First-principles data

PBEsol run on Ga₆P₃AsSb₂ (space group P3m1) (remark: without LO-TO splitting) finished: highest zone-center phonon frequency = 358 cm-1
HSE06 run on Zr₃AlC (space group Pm3̄m) (remark: without LO-TO splitting) finished: highest zone-center phonon frequency = 608 cm-1